Formula	Symmetry	System	Functional	Remark	Result
ZnGaSnBi3	Imm2, No. 44	on the lattice of ZnGaSnSb3	r²SCAN	-	electronic DOS in a window of about ±0.2 eV centered on the Fermi energy 0.074 states/eV per atom; G_VRH 19.35 GPa; E_Hill 52.65 GPa; Poisson's ratio (Hill) 0.360; polycrystalline P-wave velocity 3.345 km/s; aggregate shear-wave velocity VS 1.562 km/s
TlAs2	P6/mmm, No. 191	-	PBEsol+SOC	-	electronic DOS in a window of about ±0.2 eV centered on the Fermi energy 0.458 states/eV per atom; mean carrier speed at the Fermi energy 9.607 10⁵ m/s
Au7Co	Fm-3m, No. 225	-	PBEsol	not the ground state	electronic DOS in a window of about ±0.2 eV centered on the Fermi energy 0.822 states/eV per atom; spin polarisation near the Fermi level -57.40 %; maximum local spin moment 1.818 μB
hexagonal NbB2	-	+1.2% biaxial strain in the (10-10) plane	PBEsol	-	electronic DOS in a window of about ±0.2 eV centered on the Fermi energy 0.353 states/eV per atom; mean carrier speed at the Fermi energy 8.004 10⁵ m/s; E(ε) − E(0) 5.117 meV per atom; mean in-plane stress (negative in compression) 7.540 GPa